trigonal In3N2P (space group P3m1, #156), uniaxial strain ε = +1% along [11-20] by GGA-PBEsol → density of states within about 0.4 eV of the Fermi level 0.075 states/eV per atom, energy relative to the unstrained cell 0.642 meV/atom, uniaxial stress, positive in tension 1.091 GPa